First-principles data

According to DD-RSH-CAM, MgSeO3 (R-3) has a computed DD-RSH-CAM band gap of 7.63 eV.